Simulation summary

| formula | case | theory | remark | ΔΦ (vacuum level shift, no band bending) [eV] |
|---|---|---|---|---|
| uncoated Cu$_2$O(111) substrate | ordered monolayer of the sulfonic acid C6H6O3S (R-SO3H → RSO3* + H*, R = phenyl, H* on a surface anion), 4.84 molecules per nm², 3 per cell | optB88-vdW on rev-vdW-DF2 geometries | this kind of calculation missed its lab check; such changes were mostly too negative; a non-stoichiometric surface may be more stable; not every molecule is bonded to the surface; protons moved, so the layer isn't quite the equation's product; includes a rearrangement of the surface | 0.34 |